Calculations on orthorhombic Sr2AuCd3 [Imm2] with WC yield a DOS near E_F (about ±0.2 eV) of 0.674 states/eV per atom.

Calculations on rhombohedral Al4Zr2C5 [R-3m] ([1-100] axis strained uniaxially by +0.5%) with r2SCAN yield a DOS near E_F (about ±0.4 eV) of 0.152 states/eV per atom, an E_strain of 0.317 meV atom⁻¹ and a σ_uniaxial (tensile > 0) of 1.733 GPa.

With HSE06, we obtain for tetradymite-type Bi2SeTe2 a calculated band gap of 0.67 eV. In the lab, it shows a band gap of 0.3 eV.

Calculations on tetragonal K3In2Br5 [I4/mmm] (-3.6% (100) biaxial strain, out-of-plane dimension fixed) with HSE06 yield a calculated direct band gap of 2.018 eV.

Calculations on monoclinic Co4Ag3Al [Cm] (FM state) with r2SCAN-L yield a DOS near E_F (about ±0.2 eV) of 0.699 states/eV per atom, a spin polarization P close to the Fermi level of -53.60 % and a maximum atom-resolved spin moment of 1.766 μ_B.

With r2SCAN, we obtain for monoclinic YSO [Cm] a calculated band gap of 2.76 eV.

With mTASK, we obtain for triclinic TeSe3O [P1] ([010] axis strained uniaxially by +3%) (remark: doubtful) an electron band mass of 1.01 m0.

With SG4, we obtain for AlSeCl7 [P1] a calculated direct band gap of 2.882 eV.

Calculations on orthorhombic BaZn2O3 [Immm] with r2SCAN yield an atomic volume of 13.3 Å³/atom.

With PBEsol+D3(BJ), we obtain for orthorhombic Na2H11PO8 [Pmn21] ([100] axis strained uniaxially by +1.5%) a calculated direct band gap of 5.489 eV.

Calculations on orthorhombic ordered Mg0.4Hg0.6Se0.2S0.2Te0.6 [C2221] (at the lattice parameters of Mg2Cd3SeSTe3) with PBEsol+U yield a calculated band gap of 0.27 eV.

With WC, we obtain for monoclinic Li2YScS4 [P2/m] (at the lattice parameters of Li2YScSe4) a calculated direct band gap of 1.904 eV.